DFT results

CsSrH₃ in Pm-3m, no. 221, +2% uniaxial deformation along [001] by r2SCAN => lowest optical phonon at the zone centre (negative if imaginary) 65.20 cm⁻¹
double perovskite Ba₂MgUO₆, +3% isotropic strain within the (111) plane by HSE06+BSE (remark: doubtful) => binding energy of the lowest direct exciton 1.630 eV
ordered Mg₀.₂₅Zn₀.₇₅Se in P-43m, no. 215, using the MgZn₃Po₄ cell parameters by PET-MAD-S 1.6+D3(BJ) (machine-learned potential) => longitudinal speed of sound in a polycrystal 2.683 km/s, transverse speed of sound in a polycrystal 1.735 km/s, elastic Debye temperature 178.1 K
C₈H₆N₂O₂Se₄ in P-1, no. 2 by RS-DDH => calculated smallest direct gap 1.573 eV